DFT results

Within EAM (force field), TaW₆ (space group #139) (biaxial ε_∥ = -1.5%, (001) plane) is found to have a V/N of 15.8 Å³/atom.

Within SevenNet-l3i5 (machine-learned potential), SrMgH₄ (space group #36) (under an applied pressure of 4 GPa) is found to have a V/N of 11.5 Å³/atom.

AgCuBr2 (space group R3m) was studied in PET-OMAD-S (machine-learned potential), where its V/N equals 24.9 Å³/atom.

Within SevenNet-l3i5 (machine-learned potential), ZnCuO2 (space group P4/mmm) is found to have a V/N of 10.3 Å³/atom.

Ba₂AuGaCl₈ (space group #99) was studied in PBE+D3(BJ), where its V/N equals 27.1 Å³/atom.

YPd₂Si₂ (space group #139) was studied in DFT-PBEsol, where its V/N equals 16.6 Å³/atom.

SnCuSi₂O₆ (space group #15) was studied in DFT-PBEsol, where its V/N equals 12.8 Å³/atom.

In3Ga2AlAsN5 (space group P3m1) (at 4 GPa) was studied in PET-OMAD-S+D3(BJ) (machine-learned potential), where its V/N equals 14.2 Å³/atom.